DFT-PBEsol predicts that the cesium sodium rhodium fluoride Cs2NaRhF6 (space group #225) has a volume of 16 Å³/atom.

PBE0 predicts that the barium cadmium arsenide Ba2CdAs2 (space group #36) has a calculated band gap of 1.6 eV.

DFT (LDA) gives Rh2AgSn (space group Fm-3m) a density of states within about 0.2 eV of the Fermi level of 0.394 states/eV per atom and a mean Fermi velocity of 5.183 10⁵ m/s.

hybrid DFT (HSE06) predicts that the mercury lead zinc telluride HgPb2ZnTe4 (space group #12) (remark: doubtful) has a calculated smallest direct gap of 0.928 eV.

LAK gives Hf3WC4 (space group Pm-3m) a volume of 12 Å³/atom.

SevenNet-l3i5 (machine-learned potential) predicts that the strontium calcium nitride SrCaN12 (space group #22) has a volume of 15 Å³/atom.

r2SCAN+rVV10+SOC predicts that Pb3ZnSTe2Se (space group Pm) (remark: doubtful) has a hole mass (harmonic mean over directions) of 0.228 m_e.

HISS predicts that Cu2CdSnSeTe3 (space group #8) (+1.5% [010] uniaxial strain) has a calculated band gap of 1.1 eV.

DFT-PBEsol gives the beryllium silver titanium sulfide BeAg2TiS4 (space group #121) (-1% [100] uniaxial strain) (remark: without LO-TO splitting) a highest zone-center phonon of 481 cm-1.

DFT-PBEsol predicts that YTiCu2 intermetallic (space group #123) has a volume of 17 Å³/atom.

PET-OMAD-S (machine-learned potential) gives Cd3Pt4Hg intermetallic (space group #139) (remark: without LO-TO splitting) a highest zone-center phonon of 173 cm-1.

hybrid DFT (HSE06) predicts that Cd2HfO4 (space group C2/m) (+1.5% biaxial strain in the (001) plane) has a lattice constant a of 11.57 Å, a lattice constant b of 3.358 Å, a lattice constant c of 5.651 Å, a density of 7.637 g/cm³, a mean distance to the nearest neighbour of 2.091 Å and a shortest distance from O to its first shell of neighbours of 2.067 Å.

WC predicts that Sr4SeTe3 (space group #65) (remark: doubtful) has an electron effective mass of 0.34 m_e.

rVV10 gives W2Nb2S4Te3Se (space group #6) a formation energy of -0.6 eV/atom.

DFT-PBEsol predicts that LiScPb2O6 (space group R3) (+1.6% uniaxial strain along [11-20], other dimensions held) (remark: doubtful) has a static dielectric constant of 20.

RPA@r2SCAN gives TaPtGa intermetallic (space group #216) a formation energy of -0.6 eV/atom.

DFT (LDA) predicts that Na3HF2 (space group P-3m1) has a formation energy of -2.0 eV/atom.

SevenNet-l3i5 (machine-learned potential) predicts that Sc2Ru3Pt intermetallic (space group #166) has a formation energy of -0.6 eV/atom.

r2SCAN+SOC gives LuCu4In (space group F-43m) (+1.2% biaxial strain in the (001) plane) a calculated band gap of 0.0 eV.

SevenNet-0 (machine-learned potential) gives NiAg4Cu2 intermetallic (space group #139) a bulk modulus of 95 GPa.

HSE12 gives Ti3VC2As2 (space group P3m1) a density of states within about 0.2 eV of the Fermi level of 0.344 states/eV per atom.

SG4 gives the lead tin sulfide PbSn5S6 (space group #12) (remark: without LO-TO splitting) a highest zone-center phonon of 227 cm-1.

DFT (LDA) predicts that Hf3SiO8 (space group P-43m) has a volume of 10 Å³/atom.

optB88-vdW gives ZrRhBi (space group F-43m) a formation energy of -0.7 eV/atom.

DFT (r2SCAN) predicts that the mercury gallium sulfide HgGaS2 (space group #140) (at the lattice parameters of InGaS2) has a calculated band gap of 0.0 eV.

DFT (r2SCAN) predicts that AuCuCoSn intermetallic (space group #156) (under 10 GPa) has a density of states within about 0.2 eV of the Fermi level of 0.525 states/eV per atom, a mean Fermi velocity of 4.100 10⁵ m/s, a Drude plasma energy (mean over directions) of 4.133 eV, a Drude plasma energy (in the basal plane) of 4.445 eV, a Drude plasma energy (along c) of 3.425 eV and a resistivity times mean free path, ρλ (mean over directions) of 13.46 10⁻¹⁶ Ω m².

DFT (r2SCAN) predicts that LaPtBiO6 (space group P312) (remark: doubtful) has a hole mass (harmonic mean over directions) of 2.016 m_e.

HSE03 predicts that Zr3Pt (space group Pm-3n) (remark: without LO-TO splitting) has a highest zone-center phonon of 234 cm-1.

DFT (r2SCAN) predicts that the potassium aluminum sulfide KAlS2 (space group #115) has a volume of 26 Å³/atom.

MACE-MPA-0 (machine-learned potential) predicts that the tin lead silicide SnPb2Si5 (space group #8) has a formation energy of 0.3 eV/atom.

DFT (r2SCAN) gives the rubidium gold chloride Rb2AuCl (space group #225) an electron effective mass of 0.56 m_e.

PET-OMAD-S (machine-learned potential) gives Ag2CdSiS4 (space group #31) (+2.4% [010]/[100] shear strain) a lowest optical phonon at the zone centre (negative if imaginary) of 34.94 cm⁻¹.